Simulation summary

When Mg substituting for In in InGa2Sb3 (C2) (1 in 6) is calculated with GGA-PBEsol, the cell parameter a is 7.840 Å, the lattice parameter b is 9.395 Å, the unit cell dimension c is 7.824 Å, the average nearest-neighbor distance at the 10-coordinate dopant site is 3.242 Å and the volumetric strain based on volume per atom is -0.485 %.
When the point defect Pt_Br^0 in Cs2PtCl2Br2 (Pmm2, No. 25) (28-atom cell, from the pure elements) is calculated with r2SCAN+D3(BJ)-ATM, the defect formation enthalpy ΔHf is 5.16 eV.
When the point defect V_Mg^0 in MgCuSi (P31m, No. 157) (27-atom cell, from the pure elements) is calculated with r²SCAN, the defect formation enthalpy ΔHf is 1.53 eV.
We ran r2SCANh on Hg2Mg3STe2Se2 (Pm, No. 6) (remark: doubtful: it includes the strain energy of another functional's geometry) and found that its excess enthalpy over a mechanical mixture of R3m Hg2Mg3SSe4 and R3m Hg2Mg3STe4 is 11.22 meV/atom.
When the (100) surface of Pb3CdS4 (Imm2) (4.1 Å film) is calculated with HSE, the nearest-neighbor distance averaged over all atoms is 2.565 Å, the slab thickness between the outermost nuclei is 4.204 Å and the smallest interatomic separation is 2.440 Å.
When the (100) surface of UCoP2 (P4/nmm) (3.6 Å film) is calculated with r²SCAN, the mean density of states in a window of roughly ±0.2 eV centred on EF is 0.631 states/eV per atom, the electron spin polarization in an energy window around EF is 51.65 % and the maximum site-projected spin moment is 2.220 μ_B.
When the point defect V_Nb^0 (site 1 of 4) in TaNb7N5 (Amm2, No. 38) (26-atom cell) is calculated with r²SCAN, the mean density of states in a window of roughly ±0.4 eV centred on EF is 0.482 states/eV per atom.
When a nanosheet of Hf3TiS5Se3 (Cm, No. 8) (1 layer) is calculated with mBEEF (remark: doubtful: it includes the strain energy of another functional's geometry), the formation enthalpy is -1.50 eV/atom.
We ran SCAN+rVV10 on Si substituting for N in NaTaN2 (I-42d) (1 in 16) (remark: doubtful: it includes the strain energy of another functional's geometry) and found that its energy of substitution is 5.12 eV.
We ran r²SCAN on the (0001) surface plane of RbMo3Se3 (P6_3/m, No. 176) (4.5 Å film) and found that its surface energy is 0.89 J/m2.
When Ga6NSb3As2 (Pm) is calculated with GGA-PBEsol, the average volume per atom is 23.4 Å³/atom.
We ran GGA-PBEsol on the (010) surface of Co2PdNi3 (C2/m) (11.4 Å film) and found that its E_vac − EF is 4.54 eV.